Calculated properties

| Compound | Space group | Case | Functional | Remark | Result |
|---|---|---|---|---|---|
| diamond cubic Si | Fd-3m | iron at an interstitial site adjacent to tin on a lattice site, charge +1, spin 3/2, about C2v symmetry, nucleus: Sn with 4 Si at 2.53 to 2.61 Å and 1 Fe at 2.76 Å, part of the defect, 2.76 Å from the atom with the most spin | hybrid DFT (HSE06) | - | net spin on the atom (in its Voronoi cell) 0.042 electrons; net s spin on the atom (in its PAW sphere) 0.003 electrons; net p spin on the atom (in its PAW sphere) 0.028 electrons; net d spin on the atom (in its PAW sphere) -0.002 electrons |
| zinc blende SiGe | - | copper substitutional on silicon, an ordered alloy, charge -2, spin 1/2, about Cs symmetry, nucleus: Si with 4 Ge at 2.39 to 2.41 Å, 5.96 Å from the atom with the most spin | hybrid DFT (HSE06) | - | net spin on the atom (in its Voronoi cell) 0.012 electrons; net s spin on the atom (in its PAW sphere) 0.001 electrons; net p spin on the atom (in its PAW sphere) 0.006 electrons |
| 4H-SiC | P63mc | O on C's site next to P on Si's site, 4H polytype, charge +2, spin 1/2, on the hexagonal site of C and the quasi-cubic site of Si, about Cs symmetry, nucleus: P with 3 C at 1.78 to 1.79 Å, part of the defect and with the most spin | r2SCAN on HSE06 geometries | - | net spin on the atom (in its Voronoi cell) 0.499 electrons |
| beta-Si3N4 | P63/m | Ge on Si's site next to a vacancy of Si, charge -1, spin 1/2, about C1 symmetry, nucleus: Si with 4 N at 1.69 to 1.75 Å, 1.69 Å from the atom with the most spin | hybrid DFT (HSE06) | - | net spin on the atom (in its Voronoi cell) 0.000 electrons; net s spin on the atom (in its PAW sphere) -0.003 electrons; net p spin on the atom (in its PAW sphere) -0.008 electrons; net d spin on the atom (in its PAW sphere) 0.008 electrons |
| alpha-quartz SiO2 | P3_221 | native oxygen interstitial adjacent to a carbon substitutional on silicon, charge +1, spin 1/2, about C1 symmetry, nucleus: Si with 4 O at 1.61 to 1.62 Å, 2.97 Å from the atom with the most spin | DD-PBE0 on HSE06 geometries | - | net spin on the atom (in its Voronoi cell) 0.000 electrons |
| hafnon (HfSiO4) | - | oxygen vacancy, charge +1, spin 1/2, about Cs symmetry, nucleus: Hf with 8 O at 2.09 to 2.27 Å, 3.65 Å from the atom with the most spin | hybrid DFT (HSE06) | this charge is never the stable one | net spin on the atom (in its Voronoi cell) 0.009 electrons; net s spin on the atom (in its PAW sphere) 0.001 electrons; net p spin on the atom (in its PAW sphere) 0.001 electrons; net d spin on the atom (in its PAW sphere) 0.007 electrons |
| monoclinic HfO2 | P21/c | N on O's site, charge 0, spin 1/2, on the O site with 3 Hf at a mean 2.08 Å, about C1 symmetry, nucleus: Hf with 6 O at 2.05 to 2.27 Å and 1 N at 2.11 Å, 2.11 Å from the atom with the most spin | PBEsol on HSE06 geometries | this charge is never the stable one | net spin on the atom (in its Voronoi cell) 0.007 electrons |
| rutile SnO2 | P42/mnm | Fe on Sn's site, charge -1, spin 5/2, about D2h symmetry, nucleus: Sn with 6 O at 2.03 to 2.08 Å, 3.69 Å from the atom with the most spin, mean of 8 alike | r2SCAN on HSE06 geometries | - | net spin on the atom (in its Voronoi cell) 0.003 electrons |